First-principles data

formula; symmetry; case; theory; remark; result
reaction Ni(tmeda)Cl2* → NiCl2* + tmeda* on Ni/Si-terminated NiSi(111) precovered with 5.2 CH3 per nm²; -; 1.54 nm² cell, tmeda: tetramethylethylenediamine; RPBE//rev-vdW-DF2; "the clean surface's value is doubtful; DFT didn't follow the whole path; may be bound too weakly, as this method favours another spin; it binds differently on the clean surface"; transition-state destabilization relative to the clean surface, both energies referenced to the gas (positive = less stable) 2.27 eV
alpha-GaN; -; Li-for-Ga substitution (Li_Ga), q = -2; r2SCAN + T-matrix; "not checked against measurements; the defect's scattering is probably a little low; a charged defect's resonance can depend on the cell's size"; first (lowest) phonon-scattering resonance frequency, from phase shifts, whether sharp or broad 7.7 THz
CH3CH2I* → CH3CHI* + H* on Mo(110) already carrying 5.3 × 10¹⁴ Br adatoms/cm²; -; periodic surface cell of 1.12 square nanometres; harmonic transition-state theory on rev-vdW-DF2; "this method missed its lab check on clean surfaces' barriers; the layer rearranges into a higher form than its reference, and a lower one may exist; the path may rise further; only an estimate, as no saddle converged; further bonds break past the saddle"; "log₁₀ of the forward rate constant kf (s⁻¹) at 200 °C -8.6; log₁₀ of the forward rate constant kf (s⁻¹) at 300 °C -4.7; log₁₀ of the forward rate constant kf (s⁻¹) at 400 °C -2.0"
clean rutile SnO2(110) slab; -; ordered monolayer of the carboxylic acid C19H38O2 (R-COOH → RCOO* + H*, R = octadecyl, H* on a surface anion), 2.33 molecules/nm², 1 per cell; BEEF-vdW on rev-vdW-DF2 geometries; "not checked against measurements; sensitive to the slab's thickness"; reaction energy per molecule relative to the uncoated surface and gas-phase molecules (negative = favorable) -3.39 eV
Si–N acid hydrolysis with H3O⁺(aq) at Si(NH2)2-NH in cyclo-Si(NH2)2NH(SiH2NH)3 (Si3N4 cluster model); -; with 3 extra explicit solvent waters and 1 molar etchant, a second alternative (associative) to the lowest-lying pathway found; PBE0-D3(BJ)/SMD//B3LYP-D4; "this method missed its lab check; ωB97M-V's Si-N barriers are far below those from measured etch rates"; Gibbs free energy of activation ΔG‡ at 25 °C for the greatest climb from the reactants or any previously reached minimum 61.7 kJ mol⁻¹
ZrO2 (polar orthorhombic, No. 29) doped with V on 3.12% of cation sites and N on 1.56% of anion sites; -; σ = 0, single SQS configuration, Zr31VO63N; r2SCAN+rVV10; -; "mean Born effective charge on V atoms 4.75 e; mean Born effective charge on Zr atoms 5.39 e; mean Born effective charge on O atoms -2.69 e; mean Born effective charge on N atoms -2.31 e"
diamond cubic Si; -; defect pair of a Pt substitutional and interstitial Si (Pt_Si–Si_i), μ_tot(q = +1) = 1 μB, μ_tot(q = 0) = 0 μB; DD-r2SCAN; it has rearranged away from the named sites; "(+1/0) charge transition level above the VBM 0.04 eV; (+1/0) charge transition level below the CBM 1.11 eV"
H_i in a-In-Ga-Zn-O (In:Ga:Zn = 2:1:1); -; realization no. 7 of the 171-atom cell, electron chemical potential at the CBM, atomic reference ½H2; HSE06 (relaxed in HSE06); "a learned potential made the glass; the activation energy is too high, to judge by measurements"; E_f + Em (lowest formation energy, long-range migration barrier), q = +1 0.02 eV
4H-SiC slab with SiO2-covered polar surfaces; -; "C atom (bonded to 4 Si at 1.87 to 1.88 Å; 3.2 Å from the defect's centre; 3.8 Å into the 4H-SiC from the interface at the Si face (0001) of 4H-SiC) at a C vacancy (charge 0; 6.4 Å into the 4H-SiC from the interface at the Si face (0001) of 4H-SiC) in a stack"; HSE06 ΔSCF; "atoms' shifts narrowly missed their lab check; one small model of the interface"; C 1s CLS vs. the mean BE inside defect-free 4H-SiC -0.12 eV
H loss from Si3H8* to form SiH3SiH2SiH2* and H* on the Si-terminated (112) facet of tetragonal-phase WSi2 already carrying 14.5 Si adatoms per nm²; -; periodic surface cell of 1.24 square nanometres; r2SCAN+rVV10//rev-vdW-DF2; "the same calculation in rev-vdW-DF2 missed its lab check on clean surfaces' barriers; the surface itself rearranges; the layer rearranges into a lower form than its reference; an adsorbed state may be short-lived; the barrier may be far too high, as the path may not begin at the reactant's lowest pose; the search may have missed a lower arrangement of the layer"; Ea from the adsorbed reactant 0.66 eV
TiN; Fm-3m; sheared along [11-2] on (111), cell otherwise free to relax; r²SCAN; past the first instability in r2SCAN; "stiffness of the softest long-wavelength acoustic mode at a shear strain of 17.5% 104.2 GPa; stiffness of the softest long-wavelength acoustic mode at a shear strain of 21% 75.6 GPa; stiffness of the softest long-wavelength acoustic mode at a shear strain of 24.5% 50.5 GPa; stiffness of the softest long-wavelength acoustic mode at a shear strain of 38.5% -7.4 GPa"
AlBr3* → AlBr2* + Br* step on Al-terminated D0₂₃-ZrAl3(110); -; -; harmonic transition-state theory on r2SCAN+rVV10//rev-vdW-DF2; the same calculation in rev-vdW-DF2 missed its lab check on barriers; "log₁₀ of the forward rate constant kf (s⁻¹) at 200 °C 12.1; log₁₀ of the forward rate constant kf (s⁻¹) at 300 °C 12.2; log₁₀ of the forward rate constant kf (s⁻¹) at 400 °C 12.2; base-10 logarithm of the per-site reverse rate constant in s⁻¹ at 300 °C and unit coverages 11.0; log10 of the probability of reaction per surface impingement from the gas at 300 °C 0.0"